Al_Ga near the pseudomorphic Al₀.₂₅Ga₀.₇₅N/GaN(0001) heterointerface, 4.2 Å into the GaN from interface 2, the N face, (000-1), of GaN against Al0.25Ga0.75N, at a site bonded to 4 N, Fermi level at the VBM of GaN, against fcc Al and α-Ga | HSE06 (remark: one site in one model; a hybrid's energy for a metal is a doubtful reference; not checked against measurements) | ΔH_f (q = 0): -1.86 eV
interstitial O near the interface of SiO2 on 4H-SiC(11-20), 0.4 Å into the amorphous SiO2 from interface 2, bonded to 1 C + 2 Si at charge 0, bonded to 2 Si at charge -2, Fermi level at the VBM of 4H-SiC, against O2 molecules | r²SCAN (remark: one site in one model; its rebonding leaves an atom further out short of a bond; not checked against measurements) | ΔH_f (q = -2): 3.31 eV
Cu(CF3C(O)CC(CF3)O)(cod) adsorbed on Al/Cu-terminated θ-CuAl2(101), cod: 1,5-cyclooctadiene | r2SCAN+rVV10//rev-vdW-DF2 (remark: the same calculation in rev-vdW-DF2 missed its lab check; some starts fell apart, so it may be short-lived) | formation energy relative to Cu(s), CH₄(g), H₂O(g), HF(g) and H₂(g): 18.13 eV
Al_In defect near the interface between amorphous Al₂O₃ and the amorphous In₃GaZn₂O₈ beneath it, 0.1 Å into the amorphous Al2O3 from interface 1, at a site bonded to 5 O, Fermi level at the VBM of amorphous In3GaZn2O8, against fcc Al and tetragonal In | r²SCAN (remark: one site in one model; not checked against measurements) | ΔH_f (q = +2): -3.38 eV | ΔH_f (q = +1): -3.30 eV | ΔH_f (q = 0): -3.29 eV
atomic oxygen adsorbed on the Ir(211) surface with 1.6 preadsorbed acetylacetonate ligands per nm², 1.82 nm² cell, acac: acetylacetonate | optB88-vdW//rev-vdW-DF2 (remark: the same calculation in rev-vdW-DF2 missed its lab check on clean surfaces; the layer has a lower arrangement that the search missed; the search may have missed a lower arrangement of the layer) | energy of formation from H₂O(g) and H₂(g): -0.20 eV
CH₂CHCHCH₂-precovered Mo(110) (1.8 CH₂CHCHCH₂ per nm²) with adsorbed CH₂, surface cell area 1.12 nm² | rev-vdW-DF2 (remark: this method missed its lab check on clean surfaces; the layer has a lower arrangement that the search missed) | energy of formation from CH₄(g) and H₂(g): 0.25 eV | coverage-induced change in adsorption energy from the clean surface (positive if weaker): 0.00 eV
Al(CH3CH(CH2)CH3)(iPr-amd) adsorbed on Al-terminated Ni2Al3(10-11), iPr-amd: N,N'-diisopropylacetamidinate | r2SCAN+rVV10//rev-vdW-DF2 (remark: the same calculation in rev-vdW-DF2 missed its lab check) | reaction energy to form it from solid aluminum and gaseous CH₄, NH₃ and H₂: 7.16 eV
self-trapped holes (a peroxide at charge +2) in amorphous InGaZnO4 (cooled at 270 K/ps), localized on atoms a few Å from an O site at the valence-band maximum, starting O–Zn distances 1.94, 1.99 and 2.00 Å and O–In distance 2.22 Å, Fermi level set to the CBM, relative to the unperturbed film | HISS (remark: a learned potential made the glass; not checked against measurements, and a related check on crystals missed; one site in one model) | charged-state formation energy (q = +2): 3.26 eV
Al(CH3)2 adsorbed on Al-terminated γ-TiAl(110) precovered with 3.7 CH3CH(CH3)O per nm², surface cell area 1.37 nm² | RPBE//rev-vdW-DF2 (remark: the same calculation in rev-vdW-DF2 missed its lab check on clean surfaces; the layer rearranges into a higher form than its reference, and a lower one may exist; the search may have missed a lower arrangement of the layer) | formation energy relative to Al(s), CH₄(g) and H₂(g): 1.41 eV
Al(C2H5)2Cp adsorbed on Al-terminated NiAl(100) | r2SCAN+rVV10//rev-vdW-DF2 (remark: the same calculation in rev-vdW-DF2 missed its lab check; an adsorbate's ring lies on the surface, and has nearly left its metal) | formation energy (against Al(C2H5)2Cp(g)): -3.04 eV | formation energy relative to Al(s), CH₄(g) and H₂(g): 6.63 eV
CH₂(ads) on Rh(111) with an initial EtCp coverage of 1.9 per nm², surface cell area 1.57 nm² | RPBE//rev-vdW-DF2 (remark: the same calculation in rev-vdW-DF2 missed its lab check on clean surfaces) | energy of formation from CH₄(g) and H₂(g): 1.06 eV
near-interface O vacancy in Al₂O₃/In₀.₅Ga₀.₅As(110), 4.2 Å into the amorphous Al2O3 from interface 2, the lower (110) face of In0.5Ga0.5As against Al2O3, at a site bonded to 3 Al, Fermi level at the VBM of In0.5Ga0.5As, against O2 molecules | r²SCAN (remark: one site in one model; includes a wider rearrangement of the stack; a lower structure may be missing; not checked against measurements) | ΔH_f (q = +2): 5.81 eV
cyclo[C(CH2CH3)(SiI)CHCHCHCH] adsorbed on Co/Si-terminated CoSi2(110) | RPBE//rev-vdW-DF2 (remark: the same calculation in rev-vdW-DF2 missed its lab check) | ΔE_f [CH₄(g)/SiH₄(g)/HI(g)/H₂(g) reference]: 7.39 eV
interstitial O near the a-HfO₂/a-Al₂O₃ interface, 1.9 Å into the amorphous Al2O3 from interface 1, bonded to 1 Al + 2 Hf at charge +2, bonded to 2 Al + 1 Hf at charge -2, Fermi level at the VBM of amorphous HfO2, against O2 molecules | HISS (remark: one site in one model; not checked against measurements) | ΔH_f (q = 0): 0.18 eV
interstitial H near the Ge(001)/GeO₂ interface, 0.3 Å into the amorphous GeO2 from interface 2, bonded to 1 O at charge +1, bonded to 1 O at charge -1, Fermi level at the VBM of Ge, against H2 molecules | HISS (remark: one site in one model; includes a wider rearrangement of the stack; the H stays a proton, with its electrons on the stack's own atoms; not checked against measurements) | ΔH_f (q = -1): 1.74 eV
SiH3 adsorbed on Co/Si-terminated CoSi(100) precovered with 3.2 Me-amd per nm², 1.56 nm² cell, Me-amd: N,N'-dimethylacetamidinate | RPBE//rev-vdW-DF2 (remark: the same calculation in rev-vdW-DF2 missed its lab check on clean surfaces; the layer has a lower arrangement that the search missed) | energy of formation from SiH₄(g) and H₂(g): 0.19 eV